Calculated properties

[r2SCAN+rVV10] HfN/Zn0.67Mg0.33O/HfN stack in short circuit ((0001)-oriented wurtzite film, N-terminated (111) electrodes), 8 cation layers thick, ordered alloy with zigzag minority-cation chains, rock-salt HfN strained to match the film, abrupt single-domain model, interface with the polarization pointing away from it (remark: not checked against measurements; an electrode reconstructed): number of contacts from film Mg to electrode Hf, normalized by interface area = 3.7 per nm², shortest Mg(film)–Hf(electrode) distance = 2.98 Å, average Mg(film)–Hf(electrode) contact distance = 2.98 Å